Computed values

DFT (r2SCAN) gives barium aluminum silicide (Ba$_{3}$Al$_{2}$Si$_{3}$) (R32, no. 155) a principal component of the electric field gradient at the aluminum nucleus of 3.21 10²¹ V/m², an EFG asymmetry parameter η at Al of 0.00 and a NQCC of ²⁷Al of 11.37 MHz.